First-principles data

S substituting for Br in NbBr2I2 (Immm) (1 in 12) was studied in PBEsol+DMFT, where its maximum long-time d-shell magnetic moment in the paramagnetic phase equals 0.694 μB and its max. d-shell μ_inst equals 1.712 μB. The (001) surface of NiWO4 (P21/c) (10.0 Å film) was studied in PBEsol+DMFT, where its maximum long-time d-shell magnetic moment in the paramagnetic phase equals 1.863 μB and its max. d-shell μ_inst equals 1.907 μB. Within PBEsol+DMFT, YRu₄P₂ (P4₂/mnm, No. 136) is found to have a maximum long-time d-shell magnetic moment in the paramagnetic phase of 0.106 μB and a max. d-shell μ_inst of 1.516 μB. BaPdI₄O₁₂ (P1, No. 1) was studied in PBEsol+DMFT, where its maximum long-time d-shell magnetic moment in the paramagnetic phase equals 0.037 μB and its max. d-shell μ_inst equals 0.786 μB. the (110) FeCo₂Pt surface (P4mm, No. 99) (3.7 Å thick) was studied in PBEsol+DMFT, where its maximum long-time d-shell magnetic moment in the paramagnetic phase equals 2.739 μB and its max. d-shell μ_inst equals 2.909 μB. Within PBEsol+DMFT, a neutral Va_O center (6-fold site) in BaTi₄O₆ (P4/mmm, No. 123) (calculated in a cell of 33 atoms) is found to have a maximum long-time d-shell magnetic moment in the paramagnetic phase of 0.244 μB and a max. d-shell μ_inst of 1.457 μB. The (110) surface of CrRh (P4/mmm) (5.5 Å film) was studied in PBEsol+DMFT (remark: doubtful: the result may owe much to the strain of another method's geometry), where its maximum long-time d-shell magnetic moment in the paramagnetic phase equals 4.148 μB and its max. d-shell μ_inst equals 4.271 μB. Nb₃Ag₂ (Fmmm, No. 69) was studied in PBEsol+DMFT, where its maximum long-time d-shell magnetic moment in the paramagnetic phase equals 0.112 μB, its max. d-shell μ_inst equals 1.774 μB and its m*/m_band equals 1.111. D022 VAl₃ was studied in PBEsol+DMFT, where its maximum long-time d-shell magnetic moment in the paramagnetic phase equals 0.157 μB, its max. d-shell μ_inst equals 1.845 μB and its m*/m_band equals 1.253. Re substituting for Ni in γ′-Ni3Al (Pm-3m) (1 in 24) was studied in PBEsol+DMFT, where its maximum long-time d-shell magnetic moment in the paramagnetic phase equals 0.158 μB and its max. d-shell μ_inst equals 1.015 μB. Within PBEsol+DMFT, V₂Te₃ (R-3c, No. 167) is found to have a maximum long-time d-shell magnetic moment in the paramagnetic phase of 2.159 μB and a max. d-shell μ_inst of 2.663 μB. Within PBEsol+DMFT, a S_B center (site 2 of 3) in HfFeB₄ (Cmmm, No. 65) (substituted fraction x = 1/16) is found to have a maximum long-time d-shell magnetic moment in the paramagnetic phase of 0.276 μB and a max. d-shell μ_inst of 1.687 μB. Within PBEsol+DMFT, the (100) surface of IrCo2 (C2/m) (8.9 Å film) is found to have a maximum long-time d-shell magnetic moment in the paramagnetic phase of 1.354 μB, a max. d-shell μ_inst of 1.817 μB and a m*/m_band of 2.429. CsCl-type CoSi (Pm-3m, No. 221) was studied in PBEsol+DMFT, where its maximum long-time d-shell magnetic moment in the paramagnetic phase equals 0.259 μB and its max. d-shell μ_inst equals 1.315 μB. Within PBEsol+DMFT, the (001) RhPtPd₄ surface (C2/m, No. 12) (4.2 Å thick) is found to have a maximum long-time d-shell magnetic moment in the paramagnetic phase of 0.602 μB, a max. d-shell μ_inst of 1.362 μB and a m*/m_band of 1.358. A Mn_Fe center in GdFe₂ (Fd-3m, No. 227) (substituted fraction x = 1/16) was studied in PBEsol+DMFT, where its maximum long-time d-shell magnetic moment in the paramagnetic phase equals 2.355 μB and its max. d-shell μ_inst equals 2.904 μB.